When BaAgBi (P63/mmc) is calculated with r²SCAN+rVV10, the energy of formation is -0.79 eV per atom. We ran G0W0@r²SCAN on scheelite-type KTcO4 (I41/a) and found that its calculated band gap by G0W0 is 6.22 eV. When NaPt3O6 (Cmmm) is calculated with hybrid DFT (HSE06), the calculated band gap is 0.00 eV. We ran G0W0@r²SCAN, before the exciton on Ba2Sc2O5 (Pbam) and found that its calculated band gap by G0W0, before the exciton is 4.59 eV.